Calculated properties

low-density amorphous structure of InGaZnO4 at 4.75 grams per cubic centimetre, H atom (neighbours Zn at 1.68 Å (which has 3 O), In at 2.13 Å (5 O); nearest O at 2.69 and 3.08 Å) at an O vacancy holding one H (charge 0; as H on metal; the missing O was bonded to 2 In and 1 Zn; nearest metals In at 2.1 Å, Zn at 2.2 Å, In at 2.4 Å, Ga at 3.1 Å and Ga at 3.8 Å) / HSE06 on r2SCAN geometries (remark: a learned potential made the glass; it may ionize in a larger cell; this form is never the stable one in HSE06) / integrated s spin density within the atom's PAW sphere: 0.012 electrons